Q: What does LAK on r²SCAN geometries give for an O atom (bonded to 1 In and 2 Ga; 3.41 Å from the defect) at an O vacancy (charge +2; the missing O was bonded to 1 In, 1 Ga and 2 Zn; nearest metals Zn at 2.0 Å, Ga at 2.1 Å, Zn at 2.1 Å, In at 2.9 Å and Zn at 3.1 Å) in underdense amorphous InGaZnO<sub>4</sub> of density 4.75 g/cm³ (remark: such values missed their lab check; a learned potential made the glass)?
A: The ¹⁷O quadrupolar coupling constant C_Q is 5.86 MHz.